First-principles data

CrCoIr$_2$ intermetallic (No. 25) by r2SCAN -> average interband ε₂ between 800 and 2500 nm 53
HfRh intermetallic (No. 62) by r2SCAN -> average interband ε₂ between 800 and 2500 nm 40